Cl-decorated N vacancy near the interface of Al₀.₂₅Ga₀.₇₅N grown pseudomorphically on GaN(0001), depth 1.6 Å in the GaN, Ga-polar (0001) face against Al₀.₂₅Ga₀.₇₅N, interface 1 by hybrid DFT (HSE06) (remark: one site in one model; not checked against measurements) → passivation reaction energy relative to Cl₂ molecules, with the Fermi level at GaN midgap (negative if exothermic) -1.31 eV, HCl-based passivation reaction energy with 1/2 H₂ by-product (negative if exothermic), Fermi energy at mid-gap of GaN -0.34 eV
wurtzite GaN, interstitial Pt atom (Ptᵢ), charge +3, spin 1/2, about C1 symmetry, nucleus: Ga with 4 N at 1.82 to 2.09 Å and 1 Pt at 2.40 Å, 2.4 Å from the atom with the most spin by r2SCAN on HSE06 geometries (remark: this charge is never the stable one; the isotropic part lacks core polarization; in a test radical the isotropic part was over 25% off the all-electron value) → ⁶⁹Ga isotropic hyperfine coupling -23.5 MHz, dipolar hyperfine coupling T(⁶⁹Ga) (A∥ = A_iso + 2T) 1.16 MHz
NH₂/H-terminated Si(100)-(2×1) (one of each per dimer, all NH₂ on the same side of the dimer row), band of the antisymmetric N-H stretch of NH2 bonded to Hf and Si (one mode per cell) at the reacting site after the step N-H* + HfCl4 → N-HfCl3* + HCl, cell area 1.2 nm² by DFT-PBEsol (remark: not checked against measurements; the product may have lower forms) → IR intensity per cell with the field normal to the surface 0.5 km/mol
decomposition of adsorbed Ru(CO)₅ to adsorbed Ru(CO)₄ and adsorbed CO on Ru(0001) with 10.1 preadsorbed O atoms per nm², surface cell area 1.59 nm² by rev-vdW-DF2 (remark: this method missed its lab check on clean surfaces' barriers; an adsorbed state may be short-lived; the top lies below the separated reactants or products) → forward activation barrier from the adsorbed reactant -0.01 eV
α-cristobalite SiO2(101) with 4.9 NH2 per nm², etch step (*O)3Si(OH) + H2O(g) + H2O(g) → (*O)2Si(OH)2 + *OH + H2O(g) (H2O breaking the Si-O back bond, with a second H2O as the proton's relay), 1.63 nm² cell by transition-state theory on HSE06-D3(BJ)//r2SCAN+rVV10 with a CCSD(T) cluster correction (remark: r2SCAN+rVV10 missed its lab check on barriers; a lower path may exist; the surface is metastable, as it has a lower form) → decadic logarithm of the barrier-crossing rate constant in s⁻¹ from the adsorbed state at 25 °C -19.5, decadic logarithm of the barrier-crossing rate constant in s⁻¹ from the adsorbed state at 250 °C -6.2, decadic logarithm of the barrier-crossing rate constant in s⁻¹ from the adsorbed state at 600 °C 0.8
amorphous In-Zn oxide (In:Zn = 1:3), O atom (bonded to 1 In and 3 Zn; 3.14 Å from the defect) at interstitial H (charge -1; as a hydroxyl; nearest metals Zn at 2.5 Å, Zn at 2.6 Å, Zn at 2.7 Å, Zn at 2.7 Å and Zn at 2.8 Å) by DFT (r2SCAN) (remark: such values missed their lab check; a learned potential made the glass; it may ionize in a larger cell; metals trap two of the electrons, and in HSE06 such forms are almost never as stable as charge +1; includes a lasting rearrangement of the glass) → ¹⁷O quadrupolar coupling constant C_Q 2.26 MHz, asymmetry ηQ of the quadrupole coupling tensor 0.81
pristine Mo(110) slab, band of the antisymmetric C-H stretch of CH3 bonded to Si (2 modes per cell) at the reacting site before the step Cl* + SiMe3* → SiMe3Cl (earlier: SiMe3Cl dissociates at its bond to Cl), cell area 1.1 nm² by DFT-PBEsol (remark: such values missed their lab check in r2SCAN+rVV10) → intensity-weighted mean harmonic frequency 3029 cm⁻¹
dissociation of adsorbed cyclo[CCHCHCHCH] into cyclo[CCCHCHCH]* and H* on Si/Ti-terminated Ti₅Si₃(0001) by harmonic transition-state theory on rev-vdW-DF2 (remark: this method missed its lab check on barriers; the program warned about an electronic state) → decadic logarithm of the forward rate coefficient in s⁻¹ at 200 °C 10.9, decadic logarithm of the forward rate coefficient in s⁻¹ at 300 °C 11.2, decadic logarithm of the forward rate coefficient in s⁻¹ at 400 °C 11.5, base-10 logarithm of the per-site reverse rate constant in s⁻¹ at 300 °C and unit coverages -3.2
amorphous In-Ga-Zn oxide (In:Ga:Zn = 3:2:1), O atom (bonded to 2 In and 2 Ga; to 2 In and 1 Ga without the defect; 3.21 Å from the defect) at an O vacancy (charge 0; the missing O was bonded to 2 In and 1 Ga; nearest metals In at 1.7 Å, In at 1.9 Å, Ga at 2.6 Å, Ga at 3.1 Å and Ga at 3.4 Å) by HSE06 on r2SCAN geometries (remark: such values missed their lab check; a learned potential made the glass) → ¹⁷O quadrupolar coupling constant C_Q -2.95 MHz
amorphous In-Ga oxide (In:Ga = 1:2), O atom (bonded to 1 In and 2 Ga at 1.85 to 2.11 Å) (the higher in coupling of 2 such), defect-free, quenched sample 5 by r2SCAN with semicore states (remark: such values missed their lab check; a learned potential made the glass) → ¹⁷O quadrupolar coupling constant C_Q 5.86 MHz
the gas-phase dissociation WCl5(NEt2) → WCl5 + NEt2 by PBE0-D3(BJ)//ωB97X-D3(BJ) (remark: not checked against measurements) → dissociation energy at 0 K 2.08 eV
reaction Si2Cl6* → SiCl2SiCl3* + Cl* on Si-terminated IrSi(011) (axes b < a < c) precovered with 3.8 PF3 per nm², surface cell area 1.57 nm² by rev-vdW-DF2 (remark: this method missed its lab check on clean surfaces' barriers; the saddle has no imaginary mode on a rigid slab; the saddle is mainly another motion than the bond's breaking) → forward activation barrier from the adsorbed reactant 1.38 eV, apparent activation energy relative to the gas-phase reactant 0.87 eV, ΔETS relative to the clean surface (gas-phase reference for both) 0.75 eV
otherwise clean AlN(101̄0) surface, reaction H2O(g) + H* → OH* + H2(g) (exchange with a surface group; the molecule's H atom bonds to the surface group's H atom, and the rest of the molecule stays on the surface) at a surface Al atom, 1.23 nm² surface cell by rev-vdW-DF2//r2SCAN+rVV10 (remark: not checked against measurements) → Ea from the adsorbed state 0.50 eV, ΔE‡ measured from the infinitely separated reactants -0.92 eV, Eb,rev referenced to the adsorbed products 0.44 eV
perovskite BaZrO3 with 2 Nb for Zr and 1 Ba vacancy in 8 formula units, lowest arrangement found, stress-free, space group R-3m, pseudocubic axes a ≤ b ≤ c, single domain at 0 K and fixed strain by DFT-PBEsol (remark: the same calculation in r2SCAN+rVV10 missed its lab check) → avg. static dielectric constant κ 101, static κ along the a axis 101, b-axis static dielectric constant 101, static εr along c 101
reaction MoH2Cp2* → MoH2(Cp)* + (Cp)* on Si-terminated tetragonal MoSi2(112) precovered with 4.8 CH3 per nm², surface cell area 1.65 nm² by harmonic transition-state theory on RPBE//rev-vdW-DF2 (remark: the surface itself rearranges; the layer rearranges into a higher form than its reference, and a lower one may exist; DFT didn't follow the whole path; may be too fast, as any rise to the separated fragments isn't counted; the reactant is unbound in this method, so this means little) → decadic logarithm of the forward rate coefficient in s⁻¹ at 200 °C -33.6, decadic logarithm of the forward rate coefficient in s⁻¹ at 300 °C -25.5, decadic logarithm of the forward rate coefficient in s⁻¹ at 400 °C -19.8
diffusion of the pair of substitutional S and a vacancy on Si sites along the coincidence interface of tetragonal MoSi2(110) with Ta-terminated WC-type TaN(0001), matched at 4:9 surface cells, rotated by 0.1°, TaN strained by 2.8% and 2.5% by DFT (r2SCAN) (remark: this method missed its lab check; an idealized interface) → migration energy along [1̄11] 2.91 eV, migration barrier in the plane, perpendicular to [1̄11] 3.07 eV, lowest-direction migration energy relative to bulk 1.76 eV, migration barrier in the easiest direction minus the bulk's, plus the segregation energy -0.34 eV
monoclinic ZrO2 (space group P21/c), S on O's site, charge +3, spin 1/2, on the O site with 3 Zr at a mean 2.09 Å, about C1 symmetry, nucleus: Zr with 6 O at 2.03 to 2.30 Å and 1 S at 2.98 Å, 2.98 Å from the atom with the most spin by hybrid DFT (HSE06) (remark: this charge is never the stable one; the isotropic part is numerically unsure by about 3 MHz; the isotropic part lacks core polarization) → a_iso(⁹¹Zr) -0.75 MHz
hydroxylated monoclinic HfO2(-111), with 2.3 terminal OH and 2.3 bridging OH per nm², surface Hf atom (bonded to 6 O, and to Cl of the adsorbate; 1.5 Å below the adsorbate-free surface's top heavy atom; one of 2 alike) beside reacted WCl6 (split into Cl5W (on Hf and O) and Cl (on Hf)), coverage 0.76 per nm² by r2SCAN+rVV10 (remark: other products may be lower) → shortest Hf-O bond distance 2.10 Å, max. Hf-O bond distance 2.21 Å, Hf–Cl bond length to the adsorbate 2.47 Å
a-InGaZnO (In:Ga:Zn = 1:4:1), O atom (neighbours Ga at 1.88 Å (which has 3 O), Zn at 1.92 Å (4 O), In at 2.09 Å (5 O); 2.92 Å from the defect) at an O vacancy (charge 0; the missing O was bonded to 3 Ga and 1 Zn; nearest metals Ga at 1.4 Å, Ga at 1.8 Å, Ga at 2.4 Å, Zn at 2.5 Å and Ga at 3.7 Å), spectrum broadened by 1 eV, photon energies calibrated using the experimental ZnO peak by LAK with a full core hole on r2SCAN geometries (remark: such values missed their lab check; a learned potential made the glass) → O K-edge onset energy (σ = 0.25 Mb) 531.74 eV, O K-edge XAS intensity-weighted average energy (IWAE, 528–548 eV) 538.70 eV, energy of the 1st of 4 peaks in the oxygen K-edge X-ray absorption spectrum 533.6 eV, energy of the 2nd of 4 maxima in the oxygen K-edge X-ray absorption spectrum 536.5 eV, energy of the 3rd of 4 absorption maxima at the oxygen K edge 541.9 eV, X-ray absorption peak energy Ep (O K edge, 4th of 4 peaks) 546.8 eV
HfZrO4 (space group Pc), Ga on Hf's site next to W on Hf's site, polar orthorhombic phase, Hf and Zr in alternate (001) planes, charge 0, spin 1/2, about C1 symmetry, nucleus: Zr with 7 O at 2.06 to 2.27 Å, 3.39 Å from the atom with the most spin by PBEsol on HSE06 geometries (remark: not checked against measurements) → quadrupolar coupling constant of ⁹¹Zr 30.9 MHz
gaseous Ni(vtms)(CO)3, name: tricarbonyl(vinyltrimethylsilane)nickel by G0W0@ωB97X-D3(BJ)//ωB97X-D3(BJ) (remark: not checked against measurements) → binding energy of occupied level 1, counted from the highest, with levels of like energy grouped 7.8 eV, binding energy of occupied level 2, counted from the highest, with levels of like energy grouped 8.1 eV, binding energy of occupied level 3, counted from the highest, with levels of like energy grouped 8.9 eV, binding energy of occupied level 4, counted from the highest, with levels of like energy grouped 10.6 eV, binding energy of occupied level 5, counted from the highest, with levels of like energy grouped 11.0 eV, binding energy of occupied level 6, counted from the highest, with levels of like energy grouped 11.0 eV
amorphous indium zinc oxide with an atomic In:Zn ratio of 1:2, O atom (bonded to 1 In and 3 Zn at 1.97 to 2.21 Å), pristine, quenched model 7 by LAK on r2SCAN geometries (remark: such values missed their lab check; a learned potential made the glass) → ¹⁷O quadrupolar coupling constant C_Q 1.84 MHz
pristine tungsten (110) substrate, surface W atom (bonded to 10 W, and to C of the adsorbate; level with the adsorbate-free surface's top heavy atom) beside the adsorbed product of the step AlMe2(OiPr) → AlMe(OiPr)* + Me*, coverage 0.88 × 10¹⁴ cm⁻² by RPBE ΔSCF on r2SCAN+rVV10 geometries (remark: its lab check passed, but had no case like this; the product may have lower forms) → W 4f7/2 core-level binding energy relative to EF (calibrated against one experimental peak) 31.17 eV, W 4f7/2 chemical shift referenced to the substrate's own W 4f7/2 line -0.22 eV
gaseous Ge(OH)(iPr-amd), name: (N,N'-diisopropylacetamidinato)(hydroxo)germanium by G0W0@ωB97X-D3(BJ)//ωB97X-D3(BJ) → binding energy of occupied level 19, counted from the highest, with levels of like energy grouped 18.0 eV, binding energy of occupied level 20, counted from the highest, with levels of like energy grouped 19.0 eV